DFT results

r2SCAN on HSE06 geometries run on anatase TiO₂ (I4₁/amd), Co on the Ti site, charge -1, spin 2, about Cs symmetry, nucleus: Ti with 6 O at 1.87 to 2.00 Å, 3.78 Å from the atom with the most spin (remark: not checked against measurements) finished: nuclear quadrupole coupling constant C_Q of ⁴⁷Ti = -10.1 MHz
PBEsol on HSE06 geometries run on HfSiO4 (I41/amd), Al on Si's site next to Ti on Hf's site, charge 0, spin 1/2, about Cs symmetry, nucleus: Ti with 8 O at 1.93 to 2.31 Å, part of the defect, 2.12 Å from the atom with the most spin (remark: not checked against measurements) finished: nuclear quadrupole coupling constant C_Q of ⁴⁷Ti = 28.4 MHz